Calculated properties

1. Cs4PoS in P4/mmm: r2SCAN non-SOC r2SCAN band gap 1.92 eV
2. La2InSbO7 in Imma: r2SCAN non-SOC r2SCAN band gap 2.94 eV